Calculated properties

Within HSE06 (partly with r²SCAN force constants) + T-matrix, Mg on Zn's site in wurtzite ZnO in P63mc (neutral) (remark: not checked against measurements) is found to have a frequency of resonant phonon scattering of 5.6 THz.

EtOH adsorbed on diamond(100)-(2×1), with one H on each dimer atom (coverage 0.99 per nm², intact) was studied in RPBE-D3//r²SCAN+rVV10 (remark: not checked against measurements), where its adsorption energy E_ads (negative = exothermic) equals -0.27 eV.

Within r²SCAN on r²SCAN+rVV10 geometries, an O atom (bonded to Mo, and to Ru of the surface; one of 2 alike) of intact adsorbed MoO2Cl2 on pristine Ru(0001) (at a coverage of 0.99/nm²) (remark: partly dissociated, with a bond stretched by over 18%; at best metastable, as a reacted form is lower) is found to have a ground-state q_Bader(O) of -0.89 e, a net Bader charge of the core-ionized oxygen atom, core-hole charge included of -0.64 e and a ΔN_Bader of the adsorbate (core-hole state minus ground state, overestimates charge transfer) of 0.84.

Within r²SCAN+rVV10, the etch step (*O)SiF3 + H2O(g) → *OH + SiF3(OH)(g) (H2O breaking the last Si-O back bond; once the site has reacted with 2 HF) on (101) face of low cristobalite (SiO2) bearing 4.9 F atoms per nm² (simulation cell of 1.63 nm²) (remark: charges from the smooth valence density) is found to have an AIM atomic charge of the reacting Si at the TS geometry of 3.28 e and an AIM atomic charge of the reacting H at the TS geometry of 0.66 e.

Within optB88-vdW//rev-vdW-DF2, CHCCCHC* on Si-terminated TiSi2(021) (C49 phase, cell with a < c < b) (remark: the same calculation in rev-vdW-DF2 missed its lab check; the surface itself rearranges) is found to have a formation energy relative to CH4(g) and H2(g) of 6.28 eV.

Within ωB97M-V/C-PCM//B3LYP-D4 with no outer waters, the aqueous equilibrium [Sc(H2O)7]³⁺ + C2H4O7P2⁴⁻ ⇌ [Sc(C2H5O7P2)(OH)(H2O)3]⁻ + 3 H2O (ligand, in any protonation state: 1-hydroxyethane-1,1-diphosphonate) (remark: the same calculation in ωB97M-V/SMD missed its lab check) is found to have a log₁₀ K_bind (25 °C) of 74.8.

Within r²SCAN on HSE06 geometries, a nearest-neighbor B_Si–Zn_Si pair in c-elemental silicon (charge 0, spin 1/2, about Cs symmetry, nucleus: Si with 3 Si at 2.33 to 2.36 Å and 1 Zn at 2.34 Å, 4.02 Å from the atom with the most spin) (remark: the ground state is unsure; probably depends on the cell's size; rough, as it's sensitive to the k-mesh; the isotropic part lacks core polarization) is found to have a ²⁹Si isotropic hyperfine coupling constant of 9.40 MHz and a silicon-29 dipolar hyperfine coupling constant (A∥ − A_iso)/2 of -1.55 MHz.

A Ga atom (bonded to 4 O; 2.98 Å from the defect) at an O vacancy (charge +2; the missing O was bonded to 1 In, 1 Ga and 1 Zn; nearest metals Ga at 2.1 Å, Zn at 2.1 Å, In at 2.5 Å, Ga at 3.0 Å and Zn at 3.4 Å) in amorphous InGaZnO4 was studied in r2SCAN meta-GGA (remark: such values missed their lab check; a learned potential made the glass), where its ⁷¹Ga quadrupolar coupling constant C_Q equals -17.2 MHz and its quadrupolar asymmetry parameter η_Q equals 0.89.

The reaction C6H13S* + H2 → HexSH + H* at a full inhibitor layer of hexanethiol (bound by HexSH + OH* → C6H13S* + H2O; 4.5 per nm²) on a-Al2O3 (7.2 OH/nm²) (1.11 nm² slab cell, gas phase at 10 Pa) was studied in transition-state theory on rev-vdW-DF2//r²SCAN+rVV10 (remark: r2SCAN+rVV10 missed its lab check on layers' densities and losses; an upper limit; one patch of a glass that a learned potential made; the slab has a lower form), where its log10 of the reaction probability at 250 °C equals -19.0.

The reaction Mo(NtBu)2(NMe2)2 → Mo(NtBu)2(NMe2)* + NMe2* (Mo(NtBu)2(NMe2)2 = bis(tert-butylimido)bis(dimethylamido)molybdenum) at a full inhibitor layer of acetic acid (bound by AcOH → C2H3O* + O* + ½ H2; 3.9 per nm²) on bare Mo(110) surface (1.54 nm² slab cell, gas phase at 10 Pa) was studied in transition-state theory on rev-vdW-DF2//r²SCAN+rVV10 (remark: not checked against measurements; from a constrained structure, not a true saddle; the product can fall back, so it assumes a further step that takes 1 s; with estimated vibrations), where its log10 of the net turnover frequency in s⁻¹ at 150 °C, neglecting competing reactions equals -29.0, its log10 of the net turnover frequency in s⁻¹ at 250 °C, neglecting competing reactions equals -27.2 and its log10 of the net turnover frequency in s⁻¹ at 350 °C, neglecting competing reactions equals -26.0.

Within transition-state theory on r²SCAN+rVV10 (no better than guessing on published processes), the initial uptake of (benzene)(1,3-cyclohexadiene)ruthenium after the inhibitor acetylacetone (enol) (100 Pa; a full layer wherever it stays) on bare (100)-oriented TiN relative to amorphous Si3N4 with surface group densities of 4.3 nm⁻² for NH2 and 4.3 nm⁻² for NH (precursor supplied at 10 Pa) (remark: this method missed its lab check on sticking probabilities; first steps on ideal surfaces, not a film's selectivity; one patch of a glass that a learned potential made; the limits are for a further step that takes 1 s or no time; the slab has a lower form; this approach missed its lab check on selectivity; uptake on Si3N4 may be too low; uptake on TiN(100) may be too low) is found to have a lower limit of lg(r_TiN(100)/r_Si3N4) at 150 °C of -46.8, a lower limit of lg(r_TiN(100)/r_Si3N4) at 250 °C of -37.9, a lower limit of lg(r_TiN(100)/r_Si3N4) at 350 °C of -31.8, a log10 of the TiN(100)/Si3N4 uptake rate ratio, upper limit, at 150 °C of -42.1, a log10 of the TiN(100)/Si3N4 uptake rate ratio, upper limit, at 250 °C of -31.4 and a log10 of the TiN(100)/Si3N4 uptake rate ratio, upper limit, at 350 °C of -24.2.

the aqueous conversion of [Hf(HO2)(OH)(H2O)5]²⁺ (distorted dodecahedral, singlet, ligand bound by 1 O and 1 OH, protonated at coordinated O) to [Hf(HO2)(OH)(H2O)4]²⁺ (pentagonal bipyramidal, singlet, ligand bound by 1 O and 1 OH, protonated at coordinated O) (balanced by liquid water; ligand, in any protonation state: peroxide) was studied in LC-ωPBE-D3(BJ)/SMD//B3LYP-D4 with no outer waters (remark: not checked against measurements), where its ΔG° at 25 °C equals -3.0 kJ mol⁻¹.

Within PBEsol on HSE06 geometries, a nearest-neighbor B_C–O_i pair in 4H-carborundum (4H host, h site of the C sublattice, 0 charge state, spin-1/2, near-Cs symmetry) (remark: this charge is never the stable one) is found to have a total net spin on boron atoms of 0.39 electrons, a total net spin on carbon atoms of 0.26 electrons, a total net spin on oxygen atoms of 0.09 electrons and a total net spin on silicon atoms of 0.26 electrons.

an interstitial Al in organosilicate glass (SiCOH) with CH2 making up a quarter of the inter-silicon bridges (energetically preferred site of each cell, arithmetic mean over cells) was studied in PBEsol on r²SCAN geometries (remark: not checked against measurements; the glass is a bond-switching model), where its transition level ε(3+/+) measured from the VBM equals 0.17 eV and its transition level ε(+/0) measured from the VBM equals 3.72 eV.

Within RPBE + harmonic transition-state theory on rescaled r²SCAN geometries and vibrations, migration of the carbon interstitial in scandium trialuminide (Al3Sc) in Pm-3m (remark: not checked against measurements) is found to have a log10 diffusivity (m²/s, T = 100 °C) of -29.1, a log10 diffusivity (m²/s, T = 400 °C) of -18.6, a log10 diffusivity (m²/s, T = 800 °C) of -13.7, an activation energy for diffusion from the Arrhenius slope at 400 °C of 1.75 eV and a log₁₀ of the diffusivity prefactor in m²/s at 400 °C of -5.5.

An O atom (bonded to 3 Ga and 1 Zn; 2.93 Å from the defect) at an O vacancy (charge 0; the missing O was bonded to 1 In and 2 Ga; nearest metals Ga at 1.4 Å, In at 1.7 Å, Ga at 2.9 Å, Zn at 3.3 Å and Ga at 3.4 Å) in amorphous In-Ga-Zn-O (In:Ga:Zn = 1:2:1) was studied in LAK on r²SCAN geometries (remark: such values missed their lab check; a learned potential made the glass), where its nuclear quadrupole coupling constant C_Q of ¹⁷O equals 2.79 MHz.

the gas-phase formation of Ta(HCOO)Br4 and HBr from TaBr5 and HCOOH by protonolysis was studied in PBE0-D3(BJ)//ωB97X-D3(BJ) (remark: the same calculation in ωB97M-V missed its lab check on activation energies), where its singlet TS enthalpy relative to isolated reactants (T = 298 K) equals 2.3 kJ mol⁻¹.

The point defect Ti_Al in titanium trialuminide (Al3Ti) in I4/mmm (multiplicity 2, point symmetry D_4h, Strukturbericht D0_22) was studied in PBEsol + dilute-defect thermodynamics with r²SCAN vibrations (remark: not checked against measurements), where its base-10 logarithm of the equilibrium number of defects per lattice site at 400 °C in the stoichiometric compound equals -9.3, its log10 c_eq (per lattice site) at 400 °C, Al-rich by 0.2 at.% equals -15.9 and its log10 c_eq (per lattice site) at 400 °C, Ti-rich by 0.2 at.% equals -2.7.

The reaction Si-O + NH3 → Si-NH2 + H-O of one molecule with one Si-O bond in a-Si4O5N2 (at the transition state for one 1.65 Å bond selected for low TS energy, attacked Si coordinated to 2 O and 2 N, leaving O to 2 Si at 91° to that bond) was studied in r²SCAN+rVV10 (remark: a learned potential made the glass), where its net Bader charge of the silicon atom under attack equals 3.15 e, its Bader charge on the leaving O atom equals -1.52 e, its partial charge (Bader) on the molecule's N equals -1.58 e and its transferred-H Bader charge equals 0.56 e.

a shorted capacitor of wurtzite GaN (0001) between Hf-ended HfN(111) electrodes (8 cation planes thick, rock-salt HfN strained to fit the film, single domain) was studied in r²SCAN+rVV10 (remark: not checked against measurements), where its second in-plane principal strain ε_2 of the electrode lattice-matched to the film (tension positive) equals -0.3 % and its higher principal misfit strain in the electrode fitted to the film (+ tensile, − compressive) equals -0.3 %.

Within rev-vdW-DF2//r²SCAN+rVV10, the reaction O-H* + HfCp2Me2 → O-Hf(C5H5)Me2* + CpH (HfCp2Me2 = bis(cyclopentadienyl)dimethylhafnium) at a full inhibitor layer of butanethiol (bound by BuSH + OH* → C4H9S* + H2O; 3.3 per nm²), less one molecule per cell, on a-HfO2 (6.7 OH/nm²) (A = 1.19 nm² per cell) (remark: not checked against measurements; one patch of a glass that a learned potential made) is found to have a TS energy relative to separated reactants of 0.52 eV, an energy barrier with respect to the adsorbed state of 1.26 eV, a ΔE‡ shift of the TS level by the inhibitor (inhibited − uninhibited, best site on each) of 0.29 eV, an energy change of reaction from isolated reactants to adsorbed products of -0.66 eV and a reaction energy to the fully separated products, referenced to the separated reactants of -0.30 eV.

Within DFT (PBEsol), vacancies created by randomly removing Pd atoms in palladium monosilicide (PdSi) in Pnma (12% of Pd sites, equivalent to 6.2 per 100 total lattice sites) (remark: a cell changed shape, which a film might not allow) is found to have a r.m.s. atomic displacement √⟨u²⟩ relative to the lattice sites of 0.14 Å and a largest principal strain against the perfect crystal at equal volume (in any cell, uncertain by up to 2 points) of 3.3 %.

A surface Ru atom (bonded to H, 6 Al and 4 Ru, and to Si of the adsorbate; 0.1 Å above the adsorbate-free surface's top heavy atom; one of 2 alike) beside reacted SiH3(NMe2) (split into C2H7NSi (on Al and Ru) and 2 × H (on Ru)) on bare RuAl(110) (coverage 1.00 per nm²) was studied in PBEsol ΔSCF on r²SCAN+rVV10 geometries (remark: its lab check passed, but had no case like this; its calibration, in a metal, may not carry over; other products may be lower), where its Ru 3d5/2 core-level binding energy relative to E_F (calibrated against one experimental peak) equals 278.92 eV.

Within transition-state theory on optB88-vdW//r²SCAN+rVV10 (no better than guessing on published processes), the initial uptake of bis(ethylcyclopentadienyl)ruthenium after the inhibitor butanal (100 Pa; a full layer wherever it stays) on Ru(0001) (bare) versus the hydroxylated monoclinic ZrO2(-111) surface (4.5 bridging OH groups per nm²) (precursor supplied at 10 Pa) (remark: r2SCAN+rVV10 missed its lab check on sticking probabilities; first steps on ideal surfaces, not a film's selectivity; this approach missed its lab check on selectivity; uptake on Ru(0001) is rough; uptake on ZrO2 is rough) is found to have a base-10 logarithm of the uptake rate on Ru(0001) relative to ZrO2 at 150 °C of 1.7, a base-10 logarithm of the uptake rate on Ru(0001) relative to ZrO2 at 250 °C of 1.4 and a base-10 logarithm of the uptake rate on Ru(0001) relative to ZrO2 at 350 °C of 1.2.

Within r2SCAN meta-GGA, migration of the fluorine interstitial in rutile stannic oxide in P4_2/mnm (path: the lowest for long-range travel along one line, charge +1) (remark: a rival form or path lies close; not checked against measurements) is found to have a lowest principal value of the elastic dipole difference, saddle point minus orientation-averaged ground state (positive = expansive) of -6.5 eV, an intermediate principal component of the activation elastic dipole, saddle point minus orientation-averaged ground state (positive if it expands the crystal) of -0.1 eV and a largest principal value of the saddle-point elastic dipole tensor relative to the orientationally averaged ground-state dipole tensor (positive for lattice expansion) of 8.1 eV.

the gas-phase dissociation Pd(allyl)F⁺ → Pd(allyl)⁺ + F was studied in ωB97M-V//ωB97X-D3(BJ) (remark: not checked against measurements), where its 0 K dissociation energy equals 1.84 eV.

Within HSE06+rVV10 on r²SCAN+rVV10 geometries, lone indium atom on a free-standing one-layer GaSe membrane with one missing Se atom in the top face (adsorption from the upper side, 63 sheet atoms per supercell) is found to have an E_HOMO − E_vac (atom side) of -5.04 eV and an absolute LUMO level on the vacuum scale, atom side of -4.11 eV.

AlI* dissociation to Al* and I* on the Cu(111) surface was studied in rev-vdW-DF2 (remark: this method puts whole depositions too far uphill), where its ΔE_r (each adsorbed species calculated separately) equals 0.22 eV.

a bilayer of WSSe (S-W-Se from the bottom) on MoSe2 midway between AbA BaB and AbA CbC stacking (sites labeled bottom to top, uppercase for anions and lowercase for cations, strained to the same lattice parameter) was studied in RPA@PBEsol on r²SCAN+rVV10 geometries (remark: not checked against measurements; sensitive to the layer spacing, which this method didn't relax), where its E − E(AbA BaB) equals 21.67 meV per unit cell.

Within ωB97M(2)//PBE0-D3(BJ), the gas-phase reaction Al(CH3CH(CH3)O)(CH3)2 → Al(CH3CH(CH3)O)(CH3) + CH3 (remark: not checked against measurements) is found to have a ΔH_r(T = 298 K) of 350.8 kJ mol⁻¹.

The reaction Ta-O + NH3 → Ta-NH2 + H-O of one molecule with one Ta-O bond in a-Ta2O5 (one bond chosen as representative, 2.02 Å long, coordination 6 O at the attacked Ta and 2 Ta at the leaving O, angle at that O 167°) was studied in rev-vdW-DF2 on r²SCAN+rVV10 geometries (remark: barely checked against measurements; a learned potential made the glass; other bonds change too; probably about 0.2 eV too low, to judge by coupled cluster on molecules; the search is unsure in glasses with a metal; the attacked bond doesn't fully break; a higher saddle may lie on the way), where its transition state energy E_TS (referenced to the free gas and pristine glass) equals 1.84 eV.

Within r2SCAN meta-GGA, the point defect C_i in 2H-aluminium nitride (charge +2, atom: N with 1 C at 1.19 Å and 3 Al at 2.09 Å, 1.2 Å from the defect) is found to have a N Bader charge q (ground state) of -1.88 e and a Bader charge difference Δq of N (defective minus pristine crystal) of 0.52 e.